Calculated properties

In at the Σ5 symmetric tilt grain boundary on the (310) plane with [001] tilt axis in fcc Rh, solute on the roomiest Rh site, 0.91 nm² of boundary per solute atom by DFT-r2SCAN (remark: this method missed its lab check) -> segregation energy from a substitutional site in bulk Rh (negative if bound) -0.69 eV